Calculated properties

DFT-PBEsol predicts that ScSr2O3H (I4mm, tetragonal) has an isotropic shear modulus μ (Hill approximation) of 53.88 GPa, an aggregate Young's modulus Y (VRH) of 136.6 GPa, a C11 of 185.6 GPa, a C12 of 60.79 GPa and a C13 of 55.27 GPa.